r2SCAN with the gap of HSE06, with independent particles run on TaOsSb (space group F-43m), gap: HSE06, wavelength: 248, period: 100, width: 30, height: 150 finished: 248 nm refractive index (RI) of the film = 3.73, imaginary refractive index k of the film at 248 nm = 2.73
r2SCAN+rVV10 with the gap of G0W0 from r2SCAN, with independent particles run on Rb2NaIn3Te6 (space group Ibam), gap: G0W0, wavelength: 248, period: 100, width: 30, height: 150 finished: 248 nm refractive index (RI) of the film = 2.71, imaginary refractive index k of the film at 248 nm = 1.30
r2SCAN with the gap of HSE06, with independent particles run on NaVN2 (space group I-42d), gap: HSE06, wavelength: 248, period: 100, width: 30, height: 150 finished: 248 nm refractive index (RI) of the film = 2.01, imaginary refractive index k of the film at 248 nm = 1.16
r2SCAN, with independent particles run on La2NiSe2S2 (space group I4/mmm), gap: own, wavelength: 248, period: 100, width: 30, height: 150 finished: 248 nm refractive index (RI) of the film = 2.88, imaginary refractive index k of the film at 248 nm = 2.02
r2SCAN, with independent particles run on LiLa3Se4 (space group I4/mmm), gap: HSE06, wavelength: 248, period: 100, width: 30, height: 150 finished: 248 nm refractive index (RI) of the film = 2.75, imaginary refractive index k of the film at 248 nm = 1.44
r2SCAN+D4 with the gap of G0W0 from r2SCAN, with independent particles run on Li2Ag4Te3 (space group P-3m1), gap: G0W0, wavelength: 248, period: 100, width: 30, height: 150 finished: 248 nm refractive index (RI) of the film = 2.71, imaginary refractive index k of the film at 248 nm = 2.05
r2SCAN, with independent particles run on Fe3Cr3W8N16 (space group P-3m1), gap: HSE06, wavelength: 248, period: 100, width: 30, height: 150 finished: 248 nm refractive index (RI) of the film = 2.88, imaginary refractive index k of the film at 248 nm = 2.10
r2SCAN with the gap of G0W0 from r2SCAN, with independent particles run on BaCa2PN (space group P63/mmc), gap: G0W0, wavelength: 248, period: 100, width: 30, height: 150 finished: 248 nm refractive index (RI) of the film = 2.64, imaginary refractive index k of the film at 248 nm = 2.06
r2SCAN+U with the gap of HSE06, with independent particles run on Cu4Co3AlO8 (space group R-3m), gap: HSE06, wavelength: 248, period: 100, width: 28, height: 150 finished: 248 nm refractive index (RI) of the film = 2.78, imaginary refractive index k of the film at 248 nm = 1.62
r2SCAN with the gap of HSE06, with independent particles run on Ag2InAlTe4 (space group I-4), gap: HSE06, wavelength: 248, period: 100, width: 30, height: 150 finished: 248 nm refractive index (RI) of the film = 2.78, imaginary refractive index k of the film at 248 nm = 2.07
r2SCAN with the gap of HSE06, with independent particles run on NbON (space group I41md), gap: HSE06, wavelength: 248, period: 100, width: 30, height: 150 finished: 248 nm refractive index (RI) of the film = 2.97, imaginary refractive index k of the film at 248 nm = 2.14
r2SCAN, with independent particles run on Sc6HfTa2C6N3 (space group P-31m), gap: HSE06, wavelength: 248, period: 100, width: 27, height: 150 finished: 248 nm refractive index (RI) of the film = 2.72, imaginary refractive index k of the film at 248 nm = 1.62
r2SCAN+U with the gap of HSE06, with independent particles run on Li16Hf8WMo7O48 (space group R3), gap: HSE06, wavelength: 248, period: 100, width: 30, height: 150 finished: 248 nm refractive index (RI) of the film = 2.76, imaginary refractive index k of the film at 248 nm = 1.60
r2SCAN+rVV10 with the gap of HSE06, with independent particles run on chalcopyrite LiGaTe2 (space group I-42d), gap: HSE06, wavelength: 248, period: 100, width: 30, height: 120 finished: 248 nm refractive index (RI) of the film = 2.80, imaginary refractive index k of the film at 248 nm = 1.63
PBEsol with the gap of HSE06, with independent particles run on Sr3PbMg2Mo2O12 (space group P42/n), gap: HSE06, wavelength: 248, period: 100, width: 30, height: 150 finished: 248 nm refractive index (RI) of the film = 1.86, imaginary refractive index k of the film at 248 nm = 1.38
r2SCAN+rVV10, with independent particles run on Hf4SbN4Br2 (space group R-3m), gap: HSE06, wavelength: 248, period: 100, width: 30, height: 150 finished: 248 nm refractive index (RI) of the film = 2.70, imaginary refractive index k of the film at 248 nm = 1.44
r2SCAN+D4 with the gap of HSE06, with independent particles run on Pt2ThS4 (space group I41/a), gap: HSE06, wavelength: 248, period: 100, width: 30, height: 150 finished: 248 nm refractive index (RI) of the film = 2.81, imaginary refractive index k of the film at 248 nm = 1.47
r2SCAN with the gap of HSE06, with independent particles run on In2TiMoO8 (space group P2), gap: HSE06, wavelength: 248, period: 100, width: 30, height: 150 finished: 248 nm refractive index (RI) of the film = 2.74, imaginary refractive index k of the film at 248 nm = 1.04
PBEsol with the gap of HSE06, with independent particles run on BaSrMgMoO6 (space group F-43m), gap: HSE06, wavelength: 248, period: 100, width: 30, height: 150 finished: 248 nm refractive index (RI) of the film = 2.56, imaginary refractive index k of the film at 248 nm = 1.51
r2SCAN, with independent particles run on MgNb2N3 (space group P63/mcm), gap: HSE06, wavelength: 248, period: 100, width: 27, height: 150 finished: 248 nm refractive index (RI) of the film = 2.72, imaginary refractive index k of the film at 248 nm = 1.65
r2SCAN+rVV10 with the gap of G0W0 from r2SCAN, with independent particles run on chalcopyrite lithium indium telluride, gap: G0W0, wavelength: 248, period: 100, width: 30, height: 150 finished: 248 nm refractive index (RI) of the film = 2.74, imaginary refractive index k of the film at 248 nm = 1.46
r2SCAN with the gap of G0W0 from r2SCAN, with independent particles run on alpha-stannous oxide, gap: G0W0, wavelength: 248, period: 100, width: 30, height: 150 finished: 248 nm refractive index (RI) of the film = 2.59, imaginary refractive index k of the film at 248 nm = 1.59
r2SCAN+rVV10 with the gap of HSE06, with independent particles run on Li8InGa7Te16 (space group P-4), gap: HSE06, wavelength: 248, period: 100, width: 28, height: 150 finished: 248 nm refractive index (RI) of the film = 2.79, imaginary refractive index k of the film at 248 nm = 1.59
r2SCAN, with independent particles run on Bi4WO8Te (space group Pnc2), gap: own, wavelength: 248, period: 100, width: 30, height: 150 finished: 248 nm refractive index (RI) of the film = 2.60, imaginary refractive index k of the film at 248 nm = 1.83